Simulation summary

| Compound | Space group | System | Method | Remark | Result |
|---|---|---|---|---|---|
| CaBi2O4 | C2/m | - | MACE-MPA-0+D3(BJ) (machine-learned potential) | - | E_f -1.93 eV/atom |
| AgBaMg₂Zn | I4mm, no. 107 | - | DFT (LDA) | - | volume 24.2 Å³ per atom |
| BeZnCd2SeTe3 | Amm2 | - | PBEsol+U | - | conduction-band effective mass 0.11 mₑ |
| Ga₃VZr₂ | R3̄m, no. 166 | - | WC | - | net magnetic moment μ 0.07 μB/atom |
| Ca₃N₃V | Cmcm, no. 63 | - | DFT-PBEsol | without LO-TO splitting | ω_max(Γ) 772 cm⁻¹ |
| Ag₄NbPt | F4̄3m, no. 216 | cell parameters taken from NbPtCu₄ | hybrid DFT (HSE06) | - | min. optical phonon freq. at Γ (imag. as negative) -73.53 cm⁻¹ |
| RhSn2 | I4/mcm | +3% biaxial strain in the (110) plane | DFT (r2SCAN) | - | mean density of states in a window of roughly ±0.2 eV centred on EF 0.406 states/eV per atom; energy relative to the unstrained structure 20.53 meV/atom; average in-plane stress (σxx + σyy)/2 (tensile > 0) 5.327 GPa |
| HgRb₂Se₄Si | I4̄2m, no. 121 | cell parameters taken from K₂HgSiSe₄ | DFT (r2SCAN) | without LO-TO splitting | ω_max(Γ) 402 cm⁻¹ |